First-principles data

Crystal & Functional & Energy difference ΔE with respect to the starting configuration [eV] \\
\hline
HfO2: monoclinic HfO2 with 1 O and 4 H added, in charge state +2, structure 6d997c & PBEsol & -0.16 \\
Si: silicon with 1 B, 1 N and 2 H added, and 1 Si removed, structure 25ef2b & PBEsol & 0.29 \\
GaN: the GaN(10−10) surface with 4 Mg added and 3 Ga removed, structure 0d5cb4 & PBEsol & -0.66 \\
SiC: 4H-SiC with 1 C and 2 N added, structure b2e3a5 & PBEsol & -0.26 \\